Calculated properties

Calculations on Mo₃N₄H (space group P3m1, No. 156) with DFT-PBEsol yield a bulk modulus of 235 GPa. Calculations on scandium monocarbide (ScC) (space group P6̄m2, No. 187) with DFT-PBEsol yield a volume of 12 Å³ per atom.